First-principles data

## Ta$_{3}$Sn/3C-SiC (110) interface
DFT-r2SCAN results
interface energy per unit area: 1.62 J m-2

## YScO$_{3}$/BiSc$_{x}$In$_{1-x}$O$_{3}$ (x = 0.75) on AgNbO$_{3}$(001)
a dielectric-dependent hybrid + SOC results
hole barrier from the first layer into the second layer: -0.952 eV
calculated band gap of the first layer: 6.764 eV
calculated band gap of the second layer: 3.615 eV

## bilayer with In2Se3-oct on top of GeH
r2SCAN+rVV10 with HSE06 band edges results
remark: unreliable, as it has next to no gap; this method failed a lab check: barrier for holes
hole barrier from the bottom layer into the top layer: 1.290 eV

## F as an interstitial at the interface of Sc3Si5(11-20) on Si(001), 0.56×10¹⁴ per cm²
DFT-r2SCAN results
remark: another sort of site lies lower; an idealized interface; this method failed its lab check
interface segregation energy E$_{seg}$ with respect to bulk Si: -2.31 eV
Schottky barrier height change for electrons relative to the clean interface: 0.06 eV

## Nb(110) on BaO-ended BaZrO3(001) (cubic perovskite structure)
r2SCAN+rVV10 results
equilibrium interfacial distance d$_{0}$: 2.50 Å

## largely disordered LaW deposited on a-Al$_{2}$O$_{3}$, with 7 interfacial O atoms per nm²
DFT-r2SCAN results
remark: a learned potential made the glass; this method failed its lab check
effective work function of the metal on the dielectric: 3.057 eV

## film of P6$_{3}$/mmc Ho (10$\bar{1}$0) on R$\bar{3}$ ZnSnF$_{6}$ (01$\bar{1}$2)
r2SCAN+rVV10 results
shortest distance across the interface: 2.09 Å
interface dipole potential: -2.89 eV

## P6$_{3}$/mmc MgMoN$_{2}$ (10$\bar{1}$2) grown on P4mm BaTiO$_{3}$ (100)
r2SCAN+rVV10 with HSE06 band edges results
hole barrier from the film into the substrate: 3.04 eV
electron barrier from the substrate into the film: 1.03 eV